{"compound": "antipolar orthorhombic Hf0.5Zr0.5O2 (space group Pbca) in which scandium substitutes for 6.25% of the cations and chlorine for 3.12% of the anions", "system": "zero stress, one Hf15Zr15Sc2O62Cl2 special quasirandom structure (SQS)", "method": "r²SCAN+rVV10", "volume per cation site [Å³]": 33.77}